DFT results

According to DFT-PBEsol, Sr₃Al₃Ge₂NbO₁₄ (space group No. 150) has an energy of formation of -2.74 eV/atom.